DFT results

Ca₃NBi (P6₃/mmc), fixed Ca₃NSb cell by PET-MAD-S 1.6 (machine-learned potential) -> min. optical phonon freq. at Γ (imag. as negative) 61.31 cm^-1